Calculated properties

[rev-vdW-DF2] bare Cu(100) substrate, ordered monolayer of the thiol C12H23F3S (R-SH → RS* + ½ H2, R = 12,12,12-trifluorododecyl) (remark: this kind of calculation missed its lab check; without the metal adatoms that real thiolates bind): packing density with the lowest energy per molecule (out of 3.16, 3.94 and 4.51) = 3.94 molecules/nm²
[BEEF-vdW on rev-vdW-DF2 geometries] hydroxylated α-Al₂O₃(0001) (15.3 bridging OH/nm²), ordered monolayer of the silanetriol C18H40O3Si (O-H* + R-Si(OH)3 → O-Si(OH)2R* + H2O, R = octadecyl) (remark: this kind of calculation missed its lab check; the silanes aren't cross-linked): packing density with the lowest energy per molecule (out of 3.41 and 5.11) = 3.41 molecules/nm²
[BEEF-vdW on rev-vdW-DF2 geometries] bare W(110), ordered monolayer of the carboxylic acid C11H5F17O2 (R-COOH → RCOO* + ½ H2, R = 1H,1H,2H,2H-perfluorodecyl) (remark: this kind of calculation missed its lab check; at one density or more, a carboxylate has bent over, and binds through its carbon too): packing density with the lowest energy per molecule (out of 2.36, 2.83 and 3.54) = 2.83 molecules/nm²
[BEEF-vdW on rev-vdW-DF2 geometries] unmodified HfO₂(001) in the monoclinic phase, ordered monolayer of the carboxylic acid C5H10O2 (R-COOH → RCOO* + H*, R = butyl, H* on a surface anion) (remark: this kind of calculation missed its lab check; at one density or more, includes a rearrangement of the surface): packing density with the lowest energy per molecule (out of 2.53 and 3.79) = 2.53 molecules/nm²
[BEEF-vdW on rev-vdW-DF2 geometries] bare Ru(0001) substrate, ordered monolayer of the carboxylic acid C13H10O2 (R-COOH → RCOO* + ½ H2, R = biphenyl-4-yl) (remark: this kind of calculation missed its lab check): packing density with the lowest energy per molecule (out of 3.17, 3.97 and 4.54) = 3.97 molecules/nm²